V4GaSiC2 [P-6m2] / DFT-r2SCAN / V 3d orbital occupancy per atom 3.9 / EF-referenced center of mass of the occupied V 3d partial DOS -2.76 eV / Ga 4s orbital occupancy per atom 1.2 / EF-referenced center of mass of the occupied Ga 4s partial DOS -6.58 eV / Ga 4p orbital occupancy per atom 2.3 / EF-referenced center of mass of the occupied Ga 4p partial DOS -3.45 eV
Bi3S6Sb [P2_1/m, monoclinic], antimony-121 Mössbauer spectra / r2SCAN+rVV10 / Sb Mössbauer isomer shift with respect to InSb -6.28 mm/s / nuclear quadrupole coupling constant of antimony 7.83 mm/s / principal EFG component Vzz at the Sb site -17.9 ×10²¹ V/m² / EFG asymmetry (Sb) 0.19
(NH4)2Mg3(HPO4)4·8H2O [P-1, triclinic] / r2SCAN+rVV10 shifted to the HSE06 gap / n(0) 1.52 / ε∞ 2.33 / refractive index at 589 nm 1.53 / birefringence in the long-wavelength limit 0.025 / 589 nm birefringence 0.025 / νd 89 [measured: refractive index = 1.522 (hannayite, at 589 nm, middle principal value)]
CuIn3La4 [P4/mmm, tetragonal] / DFT-r2SCAN / volume scaling exponent of the magnetic moment 3.92 / B 49.9 GPa
Zr9Nb4O3 [P63/mmc] / DFT-r2SCAN / spectral extent of optical hyperbolicity 0.00 eV / absorptive part ε2 of the interband dielectric function averaged from 800 to 2500 nm 49
AmO12Rb2Te3 [R-3m, rhombohedral] / DFT-r2SCAN / me* in the ab plane 7.1 mₑ / conduction-band effective mass along c 4.3 mₑ
Bi6MoO12 [R-3, rhombohedral] / DFT-r2SCAN / ⟨V_Bader⟩(Bi) 19.0 Å³ / ⟨V_Bader⟩(Mo) 8.7 Å³ / ⟨V_Bader⟩(O) 14.2 Å³
LiPtBe4 [F-43m] / DFT-r2SCAN / average partial charge on lithium by Bader partitioning 0.84 e / average partial charge on platinum by Bader partitioning -3.45 e / average partial charge on beryllium by Bader partitioning 1.45 e
TlBa2Cu2CmO7 [Pmm2, orthorhombic] / DFT-r2SCAN / shortest Cu–O distance 1.95 angstrom / shortest Tl–O distance 2.11 angstrom / Cm–O nearest-neighbor distance 2.46 angstrom / shortest Ba–O distance 2.63 angstrom
P2ScY [R-3m, rhombohedral] / DFT-r2SCAN / imaginary part of the dielectric constant due to interband transitions at 0.5 eV 1.3 / imaginary part of the dielectric constant due to interband transitions at 0.75 eV 0.34 / imaginary part of the dielectric constant due to interband transitions at 1 eV 5.4 / imaginary part of the dielectric constant due to interband transitions at 1.25 eV 13 / imaginary part of the dielectric constant due to interband transitions at 1.5 eV 14 / imaginary part of the dielectric constant due to interband transitions at 2 eV 11
C2PSe3Y6 [C2/m, monoclinic] / DFT-r2SCAN / DOS at EF 0.18 per eV per atom
AlFe3Ta2 [P6_3/mmc, hexagonal] / DFT-r2SCAN / imaginary part of the dielectric constant due to interband transitions at 3 eV 17 / imaginary part of the dielectric constant due to interband transitions at 5 eV 8.9
Mg2Pd21P6 [Fm-3m] / DFT-r2SCAN / Pd 4d orbital occupancy per atom 9.2 / EF-referenced center of mass of the occupied Pd 4d partial DOS -3.19 eV / P 3p orbital occupancy per atom 3.5 / EF-referenced center of mass of the occupied P 3p partial DOS -5.59 eV
TaV2Te6 [C2/m] / r2SCAN+rVV10 / abs(m_spin) on V (SOC) 1.79 μ_B / net spin moment μS from a spin-orbit calculation 3.46 μB per formula unit
Cl6MgRbRu [P312, trigonal] / r2SCAN+rVV10 shifted to the HSE06 gap / calculated E_onset − Eg 0.02 eV / direct-transition absorption onset at α = 10 × 10⁴ cm⁻¹ 4.20 eV / optical absorption coefficient for vertical transitions at a wavelength of 589 nm 0.00 per μm / limiting efficiency of a 0.5-micrometre-thick solar cell based on the direct absorption spectrum 8.9 %
AsCsMgS3 [P2_1/m, monoclinic] / r2SCAN+rVV10 / hole density-of-states effective mass 3.5 mₑ / NV (300 K) 1.6e+20 cm⁻³ / splitting of the top two valence bands 0.07 eV